Task: estimate the r2SCAN+rVV10 result for TaNi2Se3 (space group P2_1/m).
Answer: E_form -0.60 eV per atom

Q: What does r2SCAN give for Heusler LiIrGa2?
A: The K0 is 142 GPa.